Calculated properties

We ran PBEsol on delta-Al3Pd2 and found that its volume per atom is 15.8 Å3/atom. When InGaSe2I2 in Cm (-1.5% biaxial strain in the (010) plane) is calculated with HSE06+D3(BJ), the computed E_gap is 1.95 eV. When Hg4Be2TeSe5 in Cm is calculated with PBEsol, the E_form is -0.34 eV/atom. When HfNb3N4 in Pmmm is calculated with LDA, the DOS within ~0.2 eV of EF is 0.435 states/eV per atom. When MoSiC2 in R3m is calculated with LDA, the volume per atom is 11.3 Å3/atom. We ran r²SCAN on Zr2Ir3Al2 in R-3m (remark: without LO-TO splitting) and found that its highest Γ-point phonon frequency is 349 1/cm. We ran SCAN+rVV10 on Rb7CsTe4 in Pm and found that its volume per atom is 46.2 Å3/atom. When NbPd in P4/nmm is calculated with r²SCAN, the density ρ is 10.00 g cm⁻³, the mean nearest-neighbour (NN) spacing is 2.704 Å, the a-axis lattice constant is 3.311 Å, the c lattice constant is 6.038 Å and the avg. NN distance at the Nb site (14 neighbors) is 2.985 Å.